formula & space group & system & functional & calculated min. direct gap [eV] & experiment \\
\hline
orthorhombic B4PAsSb2 & Pmm2 & - & HSEsol & 0.898 & - \\
monoclinic Ga3In3Sb2P4 & Cm & - & B3PW91 & 1.028 & - \\
tetragonal AuK2H5 & I4mm & - & HISS & 2.919 & - \\
BeZnSeTe & P3m1 & at 1 GPa & DD-RSH-CAM & 2.663 & - \\
wurtzite AlP & - & -1.6% (0001) biaxial strain & r2SCAN50 & 5.892 & unstrained AlP (F-43m): smallest direct gap = 3.62 eV \\
trigonal CaSiSeO6 & P312 & at the lattice parameters of CaGeSeO6 & evGW0@PBEsol & 5.772 & - \\
monoclinic Ca4Sr2TeSe5 & C2 & applied [100]–[010] shear of +3.38% & DD-r2SCANH & 4.019 & - \\
tetragonal Ga2CdS4 & P-42m & - & HSE06 hybrid DFT & 2.910 & Ga2CdS4 (thiogallate, I-4): smallest direct gap = 3.25 eV (300 K, forbidden transition, optical) \\
rhombohedral SrBa2B2O6 & R-3m & - & TASK & 6.165 & - \\
MgHgPb2P4 & I-4 & - & HSE06 hybrid DFT & 0.252 & - \\
SrSiF6 & Fm-3m & - & DD-PBE0 & 13.81 & - \\
In3Ga2As5 & I-4m2 & on the lattice of In3Ga2P5 & r2SCANh & 1.352 & - \\